{"formula": "SrTiO3 in its perovskite form", "case": "(111) film clamped to the lattice of CaRuO3, space group P-1, pseudocubic axes a ≤ b ≤ c, single domain at 0 K and fixed strain", "xc": "r²SCAN+rVV10 with PBEsol's Born charges and ε∞", "remark": "this method missed its lab check; functionals disagree over twofold along one direction; omits the quantum motion that keeps real SrTiO3 non-polar", "minimum eigenvalue of the total (electronic + ionic) dielectric tensor": 187, "second-largest eigenvalue of the total (electronic + ionic) dielectric tensor": 218, "largest principal static dielectric constant": 439}
{"formula": "reaction Ni(CH2CHCH2)(Cp)* → Ni(cyclo[CCHCHCHCH])(CH2CHCH2)* + H* on Ni(111)", "xc": "harmonic transition-state theory on rev-vdW-DF2", "remark": "this method missed its lab check on barriers", "base-10 logarithm of the forward reaction rate constant in s⁻¹ at 200 °C": 8.1, "base-10 logarithm of the forward reaction rate constant in s⁻¹ at 300 °C": 9.0, "base-10 logarithm of the forward reaction rate constant in s⁻¹ at 400 °C": 9.6, "log10 of the site-normalized backward rate constant in s⁻¹ at unit coverages, 300 °C": -6.0, "log10 of the reactive sticking coefficient at 300 °C": 0.0}
{"formula": "bare TiN(100)", "case": "bis(cyclopentadienyl)ruthenium adsorbed on a full inhibitor layer of acetic acid (bound by AcOH → C2H3O2* + ½ H2; 5.6 per nm²), less one molecule per cell,, 1.78 nm² cell, gas at 10 Pa", "xc": "transition-state theory on r²SCAN+rVV10", "remark": "not checked against measurements; with estimated vibrations", "log10 of the equilibrium fractional coverage of the molecular (non-dissociated) precursor state at 250 °C, ignoring its reactions": -2.4}
{"formula": "metal-ferroelectric-metal stack of (001)-oriented P4mm PbTiO3 and Pt(001) electrodes at zero bias", "case": "17 cation planes thick, ending in TiO2, at -3% biaxial strain, fcc Pt strained to fit the film, abrupt single-domain model, planes counted from the interface that the polarization points away from", "xc": "r²SCAN+rVV10", "remark": "not checked against measurements", "layer-projected DOS at the Fermi energy, cation layer 1 [per eV per cation]": 0.031, "layer-projected DOS at the Fermi energy, cation layer 2 [per eV per cation]": 0.0021, "layer-projected DOS at the Fermi energy, cation layer 3 [per eV per cation]": 0.00033, "layer-projected DOS at the Fermi energy, cation layer 4 [per eV per cation]": 3.3e-05, "layer-projected DOS at the Fermi energy, cation layer 5 [per eV per cation]": 7.4e-06, "layer-projected DOS at the Fermi energy, cation layer 6 [per eV per cation]": 1.4e-06}
{"formula": "ZnO (P63mc) at a doping level of 2.6×10²¹ cm⁻³ (6.25% substitution of O by F)", "case": "neutral dopants arranged periodically, fixed undoped r2SCAN cell, without spin-orbit interaction", "xc": "LAK on r²SCAN geometries", "remark": "not checked against measurements", "folding-corrected band slope dE/dk at the Fermi surface relative to the undoped band's": 0.98, "unfolded spectral weight at the Fermi wave vector kF [%]": 96, "site-projected band weight on F (Fermi surface) [%]": 2.6, "contribution of the replaced host atom to the band at the Fermi surface before doping [%]": 3.5}
{"formula": "clean ruthenium (0001) surface", "case": "ordered monolayer of the alcohol C18H38O (R-OH → RO* + ½ H2, R = octadecyl), coverage 5.29 molecules nm⁻², 1 per surface cell", "xc": "rev-vdW-DF2", "remark": "this kind of calculation missed its lab check", "monolayer height, measured from the uncoated surface's highest atom to the molecules' highest atom with H omitted [Å]": 24.4}
{"formula": "one Pt atom replacing one Al atom 2.3 Å under the Al-terminated (001) face of theta-phase CuAl2", "xc": "rev-vdW-DF2", "remark": "this method missed its lab check on pure metals", "formation energy of substitutional Pt on the Al site (referenced to the elemental solids) [eV]": -1.10, "segregation energy E_seg with respect to the same type of site at a depth of 4.7 Å (negative if this site is favoured) [eV]": -0.09}
{"formula": "reaction Ti(CH3CH(CH3)O)4(g) + 2 SiH3CH3(g) → TiSi2(s) + 4 CH3C(CH3)O(g) + 2/3 CH3CCH(g) + 20/3 H2(g)", "xc": "RPBE//rev-vdW-DF2", "remark": "this method missed its lab check, putting depositions too far uphill", "ΔEel for the reaction [eV]": 7.06, "reaction Gibbs energy at 200 °C with all gaseous species at partial pressures of 1 bar [eV]": 0.49, "reaction Gibbs energy at 300 °C with all gaseous species at partial pressures of 1 bar [eV]": -0.64, "reaction Gibbs energy at 400 °C with all gaseous species at partial pressures of 1 bar [eV]": -1.78}
{"formula": "alpha-quartz silica", "sg": "P3221", "case": "nitrogen–boron defect pair (N_O–B_Si), charge -1, spin 1/2, about C1 symmetry, nucleus: Si with 4 O at 1.58 to 1.63 Å, 3.71 Å from the atom with the most spin", "xc": "PBEsol on HSE06 geometries", "remark": "the isotropic part lacks core polarization", "isotropic HFCC of ²⁹Si [MHz]": -2.19, "axial spin-dipolar term b of the ²⁹Si A-tensor (A∥ = a_iso + 2b) [MHz]": -0.64}
{"formula": "layer of atomic O on the Si-terminated tetragonal MoSi2(112) surface", "case": "4.8 oxygen atoms per square nanometer", "xc": "BEEF-vdW on rescaled rev-vdW-DF2 geometries", "remark": "the same calculation in rev-vdW-DF2 missed its lab check on pure metals", "mean adsorption energy per O atom (O taken from gaseous H2O minus H2, negative if exothermic) [eV]": -0.96}
{"formula": "polar orthorhombic (Pca21) Hf0.5Zr0.5O2 with Ce on 6.25% of the cation sites", "case": "(111) film at +2% biaxial strain, one quasi-random Hf15Zr15Ce2O64 cell", "xc": "HSE06 on r²SCAN+rVV10 geometries", "remark": "not checked against measurements", "calculated bandgap (counting any defect levels) [eV]": 3.90}
{"formula": "4H-silicon carbide", "case": "iron replacing carbon, at the 2a Wyckoff position, CN = 4 (Si), d_avg = 1.89 Å, growth conditions most favourable for incorporation, Δμ(Fe) = -0.17 eV, Δμ(C) = -0.22 eV, zero = pure element", "xc": "r²SCAN with HSE06 band edges", "remark": "an unsure finite-size correction; not checked against measurements", "formation energy in the +3 charge state with the Fermi level at the valence band maximum [eV]": 2.52}
{"formula": "melt-quenched amorphous InGaZnO4 (quench rate 270 K/ps)", "case": "Ga atom (bonded to 5 O at 1.81 to 2.12 Å), defect-free, melt-quenched sample 5", "xc": "r²SCAN", "remark": "such values missed their lab check; a learned potential made the glass", "⁷¹Ga C_Q [MHz]": -22.3, "EFG asymmetry parameter η": 0.15}
{"formula": "a free-standing (001) film of 8 cation layers cut from monoclinic (P21/c) ZrO2", "case": "with 2 H2O taken up on each face per 27 Å² cell", "xc": "HSE06 on r²SCAN+rVV10 geometries", "remark": "not checked against measurements; sensitive to the arrangement of H; the k-mesh can miss a band edge", "electron affinity from the bulk CBM, averaged over both surfaces [eV]": 1.88}
{"formula": "a (100) superlattice of anatase TiO2 and ZrO2", "case": "1 and 1 cation planes in turn, stress-free, space group P21/m, the ideal anatase cell's axes", "xc": "DFT-LDA", "remark": "not checked against measurements", "a [Å]": 3.873, "cell length b [Å]": 3.809, "length of lattice vector c [Å]": 10.064, "V/Z [Å³]": 37.06, "maximum angular distortion of the unit cell from 90° [°]": 3.3}
{"formula": "BF3 on clean Si(100)-p(2×2) with buckled dimers", "case": "coverage 0.85 per nm², reacted: split into BF2 (on Si) and F (on Si), 1 B-F bond opened", "xc": "rev-vdW-DF2//r²SCAN+rVV10", "remark": "the same calculation in r2SCAN+rVV10 missed its lab check; other products may be lower", "adsorption energy with surface reaction, referenced to the gas-phase molecule (exothermic negative) [eV]": -1.47}